Relaxed structures from a DFT study of O3 adsorbed on Ir(111) precovered with 2.9 PF3 per nm²

They can include metastable forms and reference structures, such as a clean host or a free molecule. Learned potentials proposed many of the starting structures, and made any amorphous part.

A slab (F9Ir96O3P3), relaxed in rev-vdW-DF2 with the first 64 atoms held:
111
Lattice="10.9144 0 0 -5.4572 9.4522 0 0 0 30" pbc="T T F"
Ir 1.364 0.788 6
Ir 4.093 0.788 6
Ir 6.822 0.788 6
Ir 9.55 0.788 6
Ir 0 3.151 6
Ir 2.729 3.151 6
Ir 5.457 3.151 6
Ir 8.186 3.151 6
Ir -1.364 5.514 6
Ir 1.364 5.514 6
Ir 4.093 5.514 6
Ir 6.822 5.514 6
Ir -2.729 7.877 6
Ir 0 7.877 6
Ir 2.729 7.877 6
Ir 5.457 7.877 6
Ir 0 0 8.228
Ir 2.729 0 8.228
Ir 5.457 0 8.228
Ir 8.186 0 8.228
Ir -1.364 2.363 8.228
Ir 1.364 2.363 8.228
Ir 4.093 2.363 8.228
Ir 6.822 2.363 8.228
Ir -2.729 4.726 8.228
Ir 0 4.726 8.228
Ir 2.729 4.726 8.228
Ir 5.457 4.726 8.228
Ir -4.093 7.089 8.228
Ir -1.364 7.089 8.228
Ir 1.364 7.089 8.228
Ir 4.093 7.089 8.228
Ir 0 1.575 10.456
Ir 2.729 1.575 10.456
Ir 5.457 1.575 10.456
Ir 8.186 1.575 10.456
Ir -1.364 3.938 10.456
Ir 1.364 3.938 10.456
Ir 4.093 3.938 10.456
Ir 6.822 3.938 10.456
Ir -2.729 6.301 10.456
Ir 0 6.301 10.456
Ir 2.729 6.301 10.456
Ir 5.457 6.301 10.456
Ir -4.093 8.665 10.456
Ir -1.364 8.665 10.456
Ir 1.364 8.665 10.456
Ir 4.093 8.665 10.456
Ir 1.364 0.788 12.684
Ir 4.093 0.788 12.684
Ir 6.822 0.788 12.684
Ir 9.55 0.788 12.684
Ir 0 3.151 12.684
Ir 2.729 3.151 12.684
Ir 5.457 3.151 12.684
Ir 8.186 3.151 12.684
Ir -1.364 5.514 12.684
Ir 1.364 5.514 12.684
Ir 4.093 5.514 12.684
Ir 6.822 5.514 12.684
Ir -2.729 7.877 12.684
Ir 0 7.877 12.684
Ir 2.729 7.877 12.684
Ir 5.457 7.877 12.684
Ir 0.002 0.008 14.91
Ir 2.725 0.002 14.888
Ir 5.467 0 14.897
Ir -1.354 2.357 14.909
Ir 1.358 2.358 14.912
Ir 4.095 2.37 14.9
Ir 6.832 2.376 14.913
Ir 0.006 4.717 14.895
Ir 2.736 4.735 14.917
Ir 5.468 4.72 14.909
Ir 8.18 4.711 14.913
Ir -1.359 7.08 14.897
Ir 1.38 7.079 14.907
Ir 4.089 7.079 14.916
Ir 6.817 7.083 14.899
Ir 2.739 9.451 14.894
Ir 8.189 1.547 17.071
Ir 2.763 1.559 17.071
Ir 5.456 1.552 17.068
Ir -1.338 3.95 17.072
Ir 1.368 3.937 17.068
Ir 4.094 3.908 17.072
Ir -2.708 6.314 17.068
Ir -0.014 6.296 17.071
Ir 5.484 6.316 17.071
Ir -4.061 8.642 17.07
Ir -1.356 8.66 17.08
Ir 1.362 8.679 17.069
Ir 4.097 8.663 17.067
Ir 0.015 1.566 17.302
Ir 6.83 3.933 17.295
Ir 2.733 6.3 17.295
P 0.063 1.528 19.46
P 6.831 3.933 19.458
P 2.68 6.344 19.456
F 0.11 0.146 20.198
F 1.246 2.233 20.208
F 6.818 2.562 20.218
F 5.643 4.623 20.219
F 8.015 4.619 20.217
F 2.659 4.988 20.243
F 1.471 7.04 20.172
F 3.844 7.052 20.231
F -1.125 2.172 20.26
O -1.464 7.355 21.513
O -0.736 7.651 22.532
O -0.009 8.705 22.46

A slab (F9Ir96P3), relaxed in rev-vdW-DF2 with the first 64 atoms held:
108
Lattice="10.9144 0 0 -5.4572 9.4522 0 0 0 27.5" pbc="T T F"
Ir 1.364 0.788 6
Ir 4.093 0.788 6
Ir 6.822 0.788 6
Ir 9.55 0.788 6
Ir 0 3.151 6
Ir 2.729 3.151 6
Ir 5.457 3.151 6
Ir 8.186 3.151 6
Ir -1.364 5.514 6
Ir 1.364 5.514 6
Ir 4.093 5.514 6
Ir 6.822 5.514 6
Ir -2.729 7.877 6
Ir 0 7.877 6
Ir 2.729 7.877 6
Ir 5.457 7.877 6
Ir 0 0 8.228
Ir 2.729 0 8.228
Ir 5.457 0 8.228
Ir 8.186 0 8.228
Ir -1.364 2.363 8.228
Ir 1.364 2.363 8.228
Ir 4.093 2.363 8.228
Ir 6.822 2.363 8.228
Ir -2.729 4.726 8.228
Ir 0 4.726 8.228
Ir 2.729 4.726 8.228
Ir 5.457 4.726 8.228
Ir -4.093 7.089 8.228
Ir -1.364 7.089 8.228
Ir 1.364 7.089 8.228
Ir 4.093 7.089 8.228
Ir 0 1.575 10.456
Ir 2.729 1.575 10.456
Ir 5.457 1.575 10.456
Ir 8.186 1.575 10.456
Ir -1.364 3.938 10.456
Ir 1.364 3.938 10.456
Ir 4.093 3.938 10.456
Ir 6.822 3.938 10.456
Ir -2.729 6.301 10.456
Ir 0 6.301 10.456
Ir 2.729 6.301 10.456
Ir 5.457 6.301 10.456
Ir -4.093 8.665 10.456
Ir -1.364 8.665 10.456
Ir 1.364 8.665 10.456
Ir 4.093 8.665 10.456
Ir 1.364 0.788 12.684
Ir 4.093 0.788 12.684
Ir 6.822 0.788 12.684
Ir 9.55 0.788 12.684
Ir 0 3.151 12.684
Ir 2.729 3.151 12.684
Ir 5.457 3.151 12.684
Ir 8.186 3.151 12.684
Ir -1.364 5.514 12.684
Ir 1.364 5.514 12.684
Ir 4.093 5.514 12.684
Ir 6.822 5.514 12.684
Ir -2.729 7.877 12.684
Ir 0 7.877 12.684
Ir 2.729 7.877 12.684
Ir 5.457 7.877 12.684
Ir 2.731 0.008 14.913
Ir 5.462 0.005 14.887
Ir 8.194 0.011 14.914
Ir 1.375 2.351 14.912
Ir 4.091 2.357 14.916
Ir 6.831 2.358 14.916
Ir 9.545 2.351 14.914
Ir 0.004 4.713 14.896
Ir 2.742 4.719 14.888
Ir 5.462 4.731 14.916
Ir 8.184 4.719 14.887
Ir -1.369 7.092 14.899
Ir 1.378 7.093 14.896
Ir 4.108 7.085 14.913
Ir 6.814 7.083 14.912
Ir -5.451 9.449 14.886
Ir 0.019 1.562 17.069
Ir 5.475 1.558 17.068
Ir 4.09 3.938 17.068
Ir 6.842 3.937 17.068
Ir -1.35 3.954 17.074
Ir 1.366 3.954 17.068
Ir -2.689 6.293 17.069
Ir 0.016 6.292 17.075
Ir 2.718 6.292 17.073
Ir -1.337 8.636 17.073
Ir 1.358 8.643 17.069
Ir -4.09 8.66 17.071
Ir 4.11 8.66 17.069
Ir 2.744 1.566 17.304
Ir 8.202 1.568 17.303
Ir 5.47 6.293 17.303
P 2.75 1.564 19.458
P 8.203 1.57 19.458
P 5.471 6.29 19.458
F 2.077 0.368 20.225
F 7.569 0.358 20.228
F 4.124 1.573 20.222
F 9.575 1.627 20.223
F 2.059 2.743 20.232
F 7.472 2.73 20.226
F 4.8 5.091 20.223
F 6.84 6.306 20.226
F 4.769 7.467 20.228
